Simulation summary

crystal; space group; case; method; remark; result
CuAgZnSiTe4; I-4; -; DFT-HSE06; -; theoretical smallest direct gap 1.000 eV
tetragonal ordered Zn₀.₅Hg₀.₅Se; P4̄m2; -; DFT-HSE06; doubtful: it includes the strain energy of another functional's geometry; energy of mixing from ZnSe and HgSe in the F-43m structure 15.64 meV/atom
trigonal W₃TiN₄; P3m1; -; DFT-HSE06; -; density of states within about 0.2 eV of the Fermi level 0.354 states/eV per atom
rhombohedral ordered In₀.₅Ga₀.₅YN₂; R3m; +3.6% uniaxial strain along [11-20], other dimensions held; DD-r2SCANH; -; theoretical band gap 1.74 eV
WMoS4; R3m; -; vdW-DF-C09; -; lowest optical phonon at the zone centre (negative if imaginary) 38.62 cm⁻¹
cubic KNaCaSn; F4̄3m; -; DFT-PBEsol; without LO-TO splitting; top optical phonon 152 cm⁻¹
trigonal HfSnS₄; P3m1; -; vdW-DF-C09; -; volume 22.3 Å³ per atom
NaIrF6; R-3m; -; DFT-PBEsol; -; net moment 0.25 μB per atom
cubic TiOsCoGa; F4̄3m; -; AM05; -; volume 13.0 Å³ per atom
Ga2AlBN4; P-42m; -; DFT-HSE06; -; theoretical smallest direct gap 4.275 eV
monoclinic ordered Zn₀.₂₅Hg₀.₇₅Se₀.₅S₀.₂₅Te₀.₂₅; Pm; -; PET-OMat-S (machine-learned potential); -; energy of formation -0.27 eV per atom
Co2Sn3Ge; Pn-3m; -; PBEsol+DMFT; -; "largest lasting moment of a d shell in the paramagnet 0.093 μB; largest instantaneous moment of a d shell 1.330 μB; mass enhancement of the quasiparticles 1.186"
tetragonal ordered Hg₀.₁₂₅Cd₀.₁₂₅Zn₀.₇₅Se; P4̄2m; -; DFT-PBEsol; -; volume 23.8 Å³ per atom
monoclinic Ba₂LaBiO₆; C2/m; -; HSE12; -; volume 16.8 Å³ per atom
rhombohedral CaSnSe₂; R3̄m; -; PET-OMAD-S (machine-learned potential); -; volume 26.3 Å³ per atom
tetragonal CoCuAl; I4mm; -2.4% uniaxial strain along [110]; BEEF-vdW; -; volume 12.0 Å³ per atom
orthorhombic ordered LaIn₀.₅Ga₁.₅Al₂; Amm2; -1.6% uniaxial strain along [001]; DFT-r2SCAN; -; "longest distance from In to its first shell of neighbours 2.752 Å; mean transverse strain 0.600 %"
tetragonal TiCo₂Pt; P4/mmm; -1.5% biaxial strain in the (001) plane; mBEEF; doubtful; net moment 0.48 μB per atom
SrHgSi; P63/mmc; -; DFT-HSE06; -; volume 26.3 Å³ per atom
AlNi; R-3m; -; DFT-r2SCAN; -; "density of states within about 0.2 eV of the Fermi level 0.389 states/eV per atom; mean Fermi velocity 6.465 10⁵ m/s"
orthorhombic HfTa₂AlC₄; Pmmm; -; DFT-HSE06; -; density of states within about 0.2 eV of the Fermi level 0.167 states/eV per atom
rhombohedral Mg₅ZnO₆; R32; -; DFT-r2SCAN; -; "lattice constant a 6.019 Å; lattice constant c 12.63 Å; density 3.557 g/cm³; mean distance to the nearest neighbour 2.004 Å; shortest distance from Mg to its first shell of neighbours 2.002 Å; longest distance from Mg to its first shell of neighbours 2.105 Å"
rhombohedral NiMoO₃; R3̄; -2% biaxial strain in the (0001) plane; DFT-r2SCAN; -; volume 9.9 Å³ per atom
rhombohedral La₂PtTe; R3̄m; -; DFT-r2SCAN; without LO-TO splitting; top optical phonon 143 cm⁻¹